Computed values

a learned potential, on a structure that the potential relaxed and DFT didn't gives Ga4Au2PtNa (P4/mmm, No. 123) a MLIP-relaxed volume (no DFT relaxation) of 19.04 Å³/atom, a MLFF formation energy E_form of the MLFF-optimised structure without DFT re-optimisation of -0.355 eV per atom and a ML-potential decomposition energy (negative if stable, structure relaxed by the potential and not by DFT) of 54 meV/atom.
a learned potential, on a structure that the potential relaxed and DFT didn't gives Ag45Bi30As2 (P-1) a MLIP-relaxed volume (no DFT relaxation) of 23.61 Å³/atom, a MLFF formation energy E_form of the MLFF-optimised structure without DFT re-optimisation of 0.031 eV per atom and a ML-potential decomposition energy (negative if stable, structure relaxed by the potential and not by DFT) of 31 meV/atom.
a learned potential, on a structure that the potential relaxed and DFT didn't gives CoMgSi (Pnma, No. 62) a MLIP-relaxed volume (no DFT relaxation) of 13.90 Å³/atom, a MLFF formation energy E_form of the MLFF-optimised structure without DFT re-optimisation of -0.361 eV per atom and a ML-potential decomposition energy (negative if stable, structure relaxed by the potential and not by DFT) of 11 meV/atom.
a learned potential, on a structure that the potential relaxed and DFT didn't predicts that W8PdCu8Ba15O48 (C2, No. 5) has a MLIP-relaxed volume (no DFT relaxation) of 13.25 Å³/atom, a MLFF formation energy E_form of the MLFF-optimised structure without DFT re-optimisation of -2.437 eV per atom and a ML-potential decomposition energy (negative if stable, structure relaxed by the potential and not by DFT) of 36 meV/atom.
a learned potential, on a structure that the potential relaxed and DFT didn't gives Zn8CuNi9CsTe2 (I-4m2, No. 119) a MLIP-relaxed volume (no DFT relaxation) of 15.09 Å³/atom, a MLFF formation energy E_form of the MLFF-optimised structure without DFT re-optimisation of -0.309 eV per atom and a ML-potential decomposition energy (negative if stable, structure relaxed by the potential and not by DFT) of 59 meV/atom.
a learned potential, on a structure that the potential relaxed and DFT didn't gives Al16InNi31Hf15Sc (R3m, No. 160) a MLIP-relaxed volume (no DFT relaxation) of 14.04 Å³/atom, a MLFF formation energy E_form of the MLFF-optimised structure without DFT re-optimisation of -0.607 eV per atom and a ML-potential decomposition energy (negative if stable, structure relaxed by the potential and not by DFT) of 43 meV/atom.
a learned potential, on a structure that the potential relaxed and DFT didn't predicts that Ni8La7AgO32 (P1, No. 1) has a MLIP-relaxed volume (no DFT relaxation) of 12.80 Å³/atom, a MLFF formation energy E_form of the MLFF-optimised structure without DFT re-optimisation of -1.661 eV per atom and a ML-potential decomposition energy (negative if stable, structure relaxed by the potential and not by DFT) of 245 meV/atom.
In the lab, Cu3Sb (phase not stated) shows a formation enthalpy of -2.5 kcal/mol (298 K). a learned potential, on a structure that the potential relaxed and DFT didn't gives Cu3Sb (P-3, No. 147) a MLIP-relaxed volume (no DFT relaxation) of 16.38 Å³/atom, a MLFF formation energy E_form of the MLFF-optimised structure without DFT re-optimisation of 0.104 eV per atom and a ML-potential decomposition energy (negative if stable, structure relaxed by the potential and not by DFT) of 144 meV/atom.